crystal  space group  case  method  remark  result
Hf2ZrS2Se2Te2  C2/m  -  rVV10  -  computed electronic band gap 0.00 eV
O3 S1  P21/c, no. 14  shear strain of +1.5% between the [001] and [010] directions  HSE06+D3(BJ)  -  computed electronic band gap 7.78 eV
Ca1 Ga2 Se4  I422, no. 97  -  DFT-LDA  without LO-TO splitting  maximum zone-center phonon frequency (no LO-TO splitting) 292 cm⁻¹
Ge2 O8 Ti1 Zr1  Immm, no. 71  -  r²SCAN  -  computed min. direct gap 1.907 eV
WRu4Al3  P4/mmm  -  r²SCAN  -  near-Fermi-level density of states (DOS, window half-width ≈ 0.2 eV) 0.293 states/eV per atom
S3 Te1 V1 Zr1  P3m1, no. 156  -  r2SCAN+rVV10  -  volumetric mass density 4.552 g/cm3; mean nearest-neighbour distance 2.532 Å; a-axis length 3.564 Å; length of lattice vector c 12.14 Å; mean V-site bond distance (CN = 6) 2.434 Å
Cs2Be2Br3Cl3  P1  -  AM05  doubtful: it includes the strain energy of another functional's geometry  E_f -1.55 eV atom⁻¹
Al1 Co2 Ge2  P-3m1, no. 164  biaxially strained by +2% in the (0001) plane, cell otherwise fixed  PET-OMat-S (machine-learned potential)  -  lowest optical-branch frequency at the BZ center (negative for an imaginary mode) 130.8 cm⁻¹